Simulation summary

crystal & space group & case & method & remark & substitutional energy [eV] \\
\hline
tetragonal Ag2CuSbS4 & I-42m & P_S defect, 1/16 substitution & PBEsol & - & 0.86 \\
trigonal Co2AlSi2 & P-3m1 & As_Al defect, 1/6 substitution & SOGGA & - & 1.04 \\
rhombohedral Na2ScAgF6 & R3 & O_F defect (4-fold site), 1/24 substitution & SevenNet-l3i5 (machine-learned potential) & - & 3.35 \\
cubic HfFe5 & F-43m & Cu_Fe defect (16-fold site), 1/20 substitution & PBEsol & - & 0.26 \\
V3Cr4 & R-3 & Mn substituting for Cr (next to 8 Cr), 1 in 16 & PBEsol & - & -0.24 \\
orthorhombic SrAu2Zn2 & Cmme & Ga_Zn defect (4-fold site), 1/12 substitution & MACE-MPA-0 (machine-learned potential) & - & -0.21 \\
rhombohedral KYTe2 & R-3m & Sb_Te defect, 1/14 substitution & r²SCAN & - & 2.55 \\
trigonal WTiC2 & P31m & Nb_Ti defect (3-fold site), 1/9 substitution & r²SCAN+rVV10 & - & -0.06 \\
monoclinic Cd3ZnS3Se & Cm & Cu_Zn defect, 1/4 substitution & BEEF-vdW & doubtful: it includes the strain energy of another functional's geometry & 1.78 \\
cubic YRhPdIn & F-43m & Au_Rh defect, 1/8 substitution & r²SCAN+D3(BJ)-ATM+SOC & doubtful: it includes the strain energy of another functional's geometry & 0.01 \\
CsCl-type PdIn & - & Mo_Pd defect, 1/16 substitution & r²SCAN & - & 2.07 \\
tetragonal Ru2Ge3 & P-4c2 & S_Ge defect (5-fold site), 1/24 substitution & HSE06 & doubtful: it includes the strain energy of another functional's geometry & 2.11 \\
K3CrO8 & I-42m & Rb substituting for K (12-fold site), 1 in 6 & r²SCAN & - & 0.11 \\
Mn2CoAl3 & P4/mmm & Ge substituting for Al (12-fold site), 1 in 12 & r²SCAN & - & 0.60 \\
tetragonal CrCuAl2 & P4/mmm & Fe_Cr defect, 1/8 substitution & PBEsol & - & -0.44 \\
hexagonal Ti2Co3Ge & P63/mmc & Al_Ge defect, 1/6 substitution & r²SCAN & - & 0.28 \\
trigonal titanium disilicide (TiSi2) & P3212 & Nb_Ti defect, 1/9 substitution & r²SCAN & - & -0.15 \\
AgHS & C2/m & Se substituting for S, 1 in 16 & HSE06 & doubtful: it includes the strain energy of another functional's geometry & 0.18 \\
monoclinic In2Ga3P2As3 & Cm & Zn_In defect (next to 3 As and 1 P), 1/6 substitution & WC & doubtful: it includes the strain energy of another functional's geometry & 0.09 \\
triclinic Ta2Nb4As3P3 & P1 & Zr_Nb defect (site 3 of 4), 1/16 substitution & MS0 & doubtful: it includes the strain energy of another functional's geometry & -0.46 \\
orthorhombic barium hafnium sulfide (BaHfS3) & Cmmm & Bi_Hf defect, 1/6 substitution & r²SCAN & - & 5.71 \\
tetragonal Hf2Nb2CN3 & P4/mmm & Ti_Hf defect (next to 6 N), 1/8 substitution & r²SCAN & doubtful & 0.07 \\
SrAu3Ag2 & P6/mmm & Cu substituting for Au, 1 in 18 & PBEsol & - & 0.43 \\
monoclinic BaLa5Sb6 & C2/m & Hf_La defect (site 3 of 3), 1/15 substitution & SevenNet-0 (machine-learned potential) & - & 1.85 \\
beta-aluminum titanate & - & Cu_Al defect, 1/12 substitution & PET-OMat-S+D3(BJ) (machine-learned potential) & - & 7.27 \\
monoclinic Ga4NP2As & Pm & C_N defect, 1/4 substitution & r²SCAN & - & 1.58 \\
tetragonal Ti3Ta2NbRu6 & P4mm & Zr_Ta defect (site 2 of 2), 1/4 substitution & SevenNet-l3i5 (machine-learned potential) & - & -0.51 \\
triclinic PbCdSeTe & P1 & Sn_Pb defect (next to 3 Se), 1/9 substitution & LDA & doubtful: it includes the strain energy of another functional's geometry & 0.09 \\
pinchite (Hg5O4Cl2) & - & N_O defect, 1/16 substitution & r²SCAN+D3(BJ)-ATM & - & 3.41 \\
monoclinic Y2NiGe6 & Pm & La_Y defect (10-fold site), 1/8 substitution & PET-OMat-S (machine-learned potential) & - & 0.09 \\
monoclinic Nb2B3 & C2/c & Al_B defect (site 1 of 3), 1/30 substitution & r²SCAN+SOC & doubtful: it includes the strain energy of another functional's geometry & 3.42 \\
Mn2PtNi5 & Pbam & Ga substituting for Pt, 1 in 4 & SevenNet-0 (machine-learned potential) & - & -0.28 \\